Within r2SCAN, Hf₆Ga₂C in P4/mmm, #123 is found to have a lowest optical phonon at the zone centre (negative if imaginary) of 77.78 cm⁻¹.